According to r2SCAN+U, a (201) slab of tetragonal Mg₅V₆O₁₀F₂ in P4/mmm, no. 123 (remark: may be polar) has a surface energy of 1.3 J/m².

According to r2SCAN+U, trigonal Be₂₃CrO₂₄ (beryllium chromium oxide) in P3m1, no. 156 has a formation energy of -2.9 eV per atom.